{"formula": "tetragonal ZrTi2HfO", "sg": "P4/mmm", "xc": "GGA-PBEsol", "average DOS within approximately ±0.4 eV of the Fermi level [states/eV per atom]": 0.916}
{"formula": "tetragonal Ti4O5", "sg": "I4/m", "case": "carbon atom occupying an oxygen lattice site (5-fold site), 1 in 20", "xc": "GGA-PBEsol", "average DOS within approximately ±0.4 eV of the Fermi level [states/eV per atom]": 0.400}
{"formula": "monoclinic Nb3MgO8", "sg": "Cm", "case": "chlorine atom occupying an oxygen lattice site (site 2 of 8), 12.5% Cl", "xc": "r²SCAN", "average DOS within approximately ±0.4 eV of the Fermi level [states/eV per atom]": 0.351}
{"formula": "monoclinic Nb5TaAs2P4", "sg": "Cm", "xc": "SG4", "average DOS within approximately ±0.4 eV of the Fermi level [states/eV per atom]": 0.251}